Computed values

* an O vacancy with added 2 H near the interface of orthorhombic Hf0.5Zr0.5O2(100) on amorphous SiO2, 0.3 Å into the orthorhombic Hf0.5Zr0.5O2 from interface 1: DFT-HSE06 (remark: one site in one model; this method missed its lab check) A_iso(91Zr) of the atom with the highest spin population, q = -1 63.5 MHz
* an O vacancy near the interface of amorphous ZrO2 on amorphous Al2O3, 0.1 Å into the amorphous Al2O3 from interface 1, at a site bonded to 1 Al + 2 Zr: DFT-HSE06 (remark: one site in one model; this method missed its lab check) A_iso(91Zr) of the atom with the highest spin population, q = -1 7.6 MHz